DFT results

Task: estimate the DFT-r2SCAN result for V6AuSn [Pm-3].
Answer: DOS at E_F with SOC 1.06 per eV per atom